DFT results

One Ar atom in SiO2 glass was studied in r²SCAN on r²SCAN+rVV10 geometries (remark: not checked against measurements; a learned potential made the glass), where its barrier to permeation (highest point of the easiest path through the glass, relative to the free gas, median over 5 cells) equals 1.38 eV and its barrier to diffusion (highest point of the easiest path through the glass, relative to the lowest site, median over 5 cells) equals 1.40 eV.